Calculated properties

We ran r²SCAN + spin-orbit coupling on CB electrons in SrTe2F10 (space group C2/c) and found that its thermopower S with 1e+18 carriers/cm³ at 600 K is -674 uV/K, its thermopower S with 1e+19 carriers/cm³ at 600 K is -476 uV/K, its thermopower S with 1e+20 carriers/cm³ at 600 K is -279 uV/K and its thermopower S with 1e+21 carriers/cm³ at 600 K is -95 uV/K.

We ran HSE06 + spin-orbit coupling on positive charge carriers (holes) in Mg4Te3S (space group Pmn21) and found that its thermopower S with 1e+18 carriers/cm³ at 600 K is 685 uV/K, its thermopower S with 1e+19 carriers/cm³ at 600 K is 487 uV/K, its thermopower S with 1e+20 carriers/cm³ at 600 K is 293 uV/K and its thermopower S with 1e+21 carriers/cm³ at 600 K is 119 uV/K.